Simulation summary

Within rev-vdW-DF2//r2SCAN+rVV10, the ligand transfer F* + Zn(CH3)2 → CH3* + ZnF(CH3), which hands CH3 to the added Al atom (originally bonded to 5 F) on alpha-AlF3 (01-12) slab with one surplus AlF3 formula unit on the surface (cell area 1.92 nm²) (remark: r2SCAN+rVV10 missed its lab check on barriers; a more strongly bound state lies off this path) is found to have a maximum energy climb along the path through desorption, from any state to a later one of 1.28 eV.
Antimony-site niobium in monoclinic BiSbTe3 (space group #10) (atomically ordered alloy) was studied in HSE06 (remark: an unsure finite-size correction; spin-orbit coupling matters here, and is left out; less sure for a partly filled d or f shell; a charge may not be stable; this method missed its lab check), where its (+2/+1) level relative to the valence band maximum equals 0.11 eV, its (+2/+1) level's depth below the conduction band minimum equals 0.53 eV, its (+1/0) level relative to the valence band maximum equals 0.26 eV, its (+1/0) level's depth below the conduction band minimum equals 0.37 eV, its (0/-1) level relative to the valence band maximum equals 0.55 eV and its (0/-1) level's depth below the conduction band minimum equals 0.09 eV.
dissociation of cyclic CH(SiI2)CHCHCHCH* into (Cp)* + SiI2* on Co/Si-terminated CoSi2(110) was studied in harmonic transition-state theory on optB88-vdW//rev-vdW-DF2 (remark: the same calculation in rev-vdW-DF2 missed its lab check on barriers; an adsorbate has partly split; further bonds break past the saddle), where its log10 of the reverse reaction rate per site in s⁻¹ at unit coverages and 300 °C equals 6.3.
An O atom (bonded to 2 Ga and 1 Zn; 3.22 Å from the defect) at an O vacancy holding one H (charge +1; as H on metal; the missing O was bonded to 2 Ga and 1 Zn; nearest metals Ga at 1.8 Å, Zn at 2.1 Å, Ga at 2.7 Å, Ga at 3.6 Å and Ga at 3.6 Å) in amorphous Ga-Zn mixed oxide with a molar Ga-to-Zn ratio of 2:1 was studied in LAK on r2SCAN geometries (remark: such values missed their lab check; a learned potential made the glass), where its ¹⁷O C_Q equals 3.89 MHz.
Within HSE06, F on N's site next to Mn on Ga's site in wurtzite GaN (space group P63mc) (charge +2, spin 2, about Cs symmetry, nucleus: Ga with 4 N at 1.93 to 1.95 Å, 3.25 Å from the atom with the most spin, mean of 2 alike) is found to have a ⁶⁹Ga quadrupolar coupling constant CQ of -6.86 MHz, an electric field gradient asymmetry parameter of 0.49, an integrated spin magnetization in the atom's Voronoi volume of 0.013 electrons, a spin-up minus spin-down s occupation in the atom's PAW sphere of 0.004 electrons, a site-projected net spin of p character (PAW sphere) of 0.006 electrons and a d-orbital spin population in the atom's PAW sphere of 0.003 electrons.
Within r2SCAN, Hf0.5Zr0.5O2 with the monoclinic P21/c structure, Tm acceptors on 12.5% of the cation sublattice, O-site vacancies (3.12%) providing charge compensation (fully relaxed, single Hf14Zr14Tm4O62 SQS) (remark: not checked against measurements) is found to have a relative energy with respect to the ferroelectric Pca2_1 phase of -31.3 meV per formula unit.
The band of the Si-O stretch of OH bonded to Si (mixed with the bend of OH bonded to Si; motion of the slab's own bonds; the lower in wavenumber of 2 such; one mode per cell) at the reacting site after the step Hf-O-H* + SiMe3(NMe2) → Hf-O-SiMe3* + HNMe2 (earlier: HfCl4 binds at O-H and loses Cl as HCl, then H2O replaces the grafted group's Cl with OH, releasing HCl (three times)) on hydroxylated α-cristobalite SiO2(101) (single silanols, 4.9 OH/nm²) (simulation cell of 1.6 nm²) was studied in r2SCAN+rVV10 (remark: such values missed their lab check in r2SCAN+rVV10; the product may have lower forms), where its harmonic frequency ω equals 898 cm-1.
the reaction TaH3Cp2(g) + 2 SiH3N(CH3)2(g) → TaSi2(s) + 2 CpH(g) + 2 CH3NCH2(g) + 9/2 H2(g) was studied in ωB97M(2) with measured sublimation enthalpies and rev-vdW-DF2's formation energy of the solid (remark: the same calculation in ωB97M-V missed its lab check), where its heat of reaction at 298 K (ΔH) equals 2.80 eV.
Within DD-r2SCAN, a missing oxygen atom paired with hydrogen at an interstitial site in monoclinic HfO2 (3-coordinate O site, mean O–Hf bond length 2.08 Å, spin-only moments 1 μB (charge +2) and 0 μB (charge +1), charge +2 in a higher-lying local minimum) (remark: one charge is never the lowest (negative U); the pair isn't bound at some charges; the carrier changes its orbital on the way; the host also self-traps holes; from an extrapolated curve; such barriers missed their lab check, and real ones can be far lower) is found to have a classical hole capture barrier at charge +1 from the configuration coordinate diagram of 0.08 eV.
Within PBEsol, an isolated Ti adatom on Cu(110) under 3% biaxial tensile strain (remark: the same calculation in r2SCAN+rVV10 missed its lab check on metal adatoms; the adatom is metastable, as it's lower once it enters or rearranges the surface) is found to have an adsorption energy relative to the free atom (negative = bound) of -4.710 eV.
One impact of a neutral 50 eV Ar atom on pristine MgO(100) (incident along the normal, aimed at a point 0.1 Å from the middle of the widest gap between the top atoms, on a line that passes 1.40 Å from O at the top and 1.45 Å from Mg at the top, slab at 0 K) was studied in r2SCAN+rVV10 on r2SCAN geometries (remark: not checked against measurements; one trajectory, not a mean), where its net energy change after the Ar impact: relaxed slab with the Ar plus whatever left it at rest, minus pristine slab plus free Ar equals 7.35 eV.
MoSe2 (2H polytype, P63/mmc) containing 6.7×10²⁰ O atoms per cm³ on 2.08% of its Se lattice sites (bulk layered structure, periodically repeated neutral impurities, r2SCAN+rVV10 lattice of the pure host, spin-orbit coupling not included) was studied in LAK on r2SCAN+rVV10 geometries (remark: not checked against measurements), where its energy of the conduction valley at 0.25 along K→H above the CBM, undoped host equals 0.172 eV, its doped-minus-undoped energy of the conduction valley at 0.25 of the way from K to H relative to the conduction band edge equals -0.046 eV, its energy of the K valence-band valley below the valence-band maximum in the undoped host equals 0.313 eV and its doping-induced change in the depth of the K valence valley below the VBM equals 0.062 eV.
Within rev-vdW-DF2//r2SCAN+rVV10, the reaction Et* + H* → C2H6 (ligand's removal by adsorbed hydrogen; following C2H6 → Et* + H*) on pristine Al(111) surface (surface supercell of 1.10 nm²) (remark: not checked against measurements) is found to have a reaction energy including product desorption of -0.63 eV, a ΔEr to the adsorbed product state, prior to desorption of -0.82 eV and a desorption energy of the gaseous product of 0.19 eV.
Within DD-r2SCAN, indium-site copper in InP (spin magnetic moments of 1 and 0 μB in charge states -1 and -2, respectively) (remark: such values missed their lab check) is found to have a luminescence band width at 0 K for capture of an electron by the defect with charge -1 of 0.12 eV and an emission FWHM at 0 K for hole capture in charge state -2 of 0.11 eV.
Within rev-vdW-DF2, a single sheet of AlSe in the GaSe structure type on a polar single sheet of Ga2Se3 in the α-In2Se3 structure type (1×1 over 1×1 cells, lattice matched by straining the polar layer, polar layer's dipole directed away from GaSe-type AlSe at its sixfold side) (remark: not checked against measurements) is found to have an out-of-plane electrostatic potential difference Δφ, vacuum above minus below of -1.000 V.
the reaction Hf(CH3O)(MeCp)2(CH3)(NH)* → Hf(CH3O)(MeCp)2(CH3)* + NH* on Hf/N-terminated HfN(100) was studied in RPBE//rev-vdW-DF2, where its activation energy from the adsorbed reactant equals 2.31 eV.
Within ωB97M-V/SMD//B3LYP-D4, SiF3–OSi(OH)3 + H2O (aqueous Si–O cleavage, SiO2 cluster model) (pure water, 6 explicit water molecules added, via the associative pathway) (remark: this method missed its lab check) is found to have an electronic complexation energy (reactant complex minus separated reactants) of -58.9 kJ/mol, an electronic energy of the first saddle point (Si–O bond formation) measured from the separated reactants of -59.8 kJ/mol, an electronic energy of INT1 (adduct) relative to the isolated reactants of -81.7 kJ/mol, an electronic energy of TS2 (H transfer) relative to the separated reactants of -77.4 kJ/mol, an electronic energy of the addition intermediate Int2 relative to the separated-reactant asymptote of -90.0 kJ/mol and a ΔE(TS3, H transfer) relative to isolated reactants of -51.0 kJ/mol.
Within r2SCAN+rVV10 on rescaled r2SCAN geometries, one O atom captured by the Mo monovacancy in hexagonal MoP (space group #187) (O coordinated by 2 Mo and 4 P) (remark: not checked against measurements) is found to have a binding energy Eb between the vacancy and the O interstitial (zero-point vibrations omitted, positive if binding is favourable) of 0.93 eV and a trapping energy of interstitial oxygen at the vacancy (positive if trapping is favourable, including r2SCAN zero-point energy) of 0.95 eV.
Within PBEsol, monoclinic (P21/c) Hf0.5Zr0.5O2 with Al on 6.25% of cation sites and Cl on 3.12% of anion sites (fully relaxed, single Hf15Zr15Al2O62Cl2 SQS) (remark: not checked against measurements) is found to have a mean optical dielectric constant of 5.07.
Within PBEsol + Landauer transport, Mg at the Σ11 (113)[1-10] symmetric tilt grain boundary in bcc Mo (substituting for Mo, 1.01 solute atoms per nm²) (remark: the same calculation in r2SCAN missed its lab check on pure metals' clean boundaries; may not be converged; the boundary changed form in its last relaxation) is found to have a solute-induced increase in specific grain boundary resistance of 0.032 fΩ m², a resistance–area product (RA) of 0.848 fΩ m², a ⟨R⟩, average electron reflection probability of 51.7 % and a specific Landauer conductance (per unit area) of 0.6090 ×10¹⁵ S/m².
Within binary-encounter-Bethe (BEB) theory on G0W0 levels//ωB97X-D3(BJ), gaseous Co(CO)(NO)(CNMe) (name: carbonyl(methyl isocyanide)(nitrosyl)cobalt) (remark: not checked against measurements; spin-contaminated) is found to have a maximum total ionisation cross section by electron impact of 17.6 Å² and an energy of the electron-impact ionisation cross-section maximum of 92 eV.
A Zn atom (neighbours O at 1.88, 1.91, 2.02 and 2.41 Å; nearest metal Zn at 2.77 Å; 2.28 Å from the defect) at an O vacancy (charge +2; the missing O was bonded to 2 In and 2 Zn; nearest metals Zn at 2.3 Å, Zn at 2.3 Å, In at 2.7 Å, In at 3.0 Å and Zn at 3.0 Å) in amorphous In-Zn mixed oxide with a molar In-to-Zn ratio of 1:2 was studied in r2SCAN (remark: such values missed their lab check; a learned potential made the glass), where its ⁶⁷Zn C_Q equals 44.2 MHz and its quadrupolar asymmetry parameter ηQ equals 0.71.
Oxygen-site fluorine paired with silicon-site phosphorus in tetragonal ZrSiO4 (space group #141) (charge -1, spin 1/2, about C1 symmetry, nucleus: O with 1 Si at 1.62 Å and 2 Zr at 2.21 to 2.24 Å, 5.65 Å from the atom with the most spin) was studied in PBEsol on HSE06 geometries (remark: this charge is never the stable one), where its isotropic ¹⁷O hyperfine constant A_iso equals -6.92 MHz, its uniaxial hyperfine constant b of the oxygen-17 nucleus (A∥ = a + 2b) equals -0.62 MHz and its integrated spin magnetization in the atom's Voronoi volume equals 0.010 electrons.
Within PBEsol, SnS-type Ge2STe monolayer, GeS side up and GeTe side down (structure relaxed starting from a polar configuration) (remark: not checked against measurements; another form is lower than the polar one) is found to have a VBM relative to the vacuum level above of -4.309 eV and a conduction-band minimum (CBM) measured from the upper-surface vacuum level of -3.590 eV.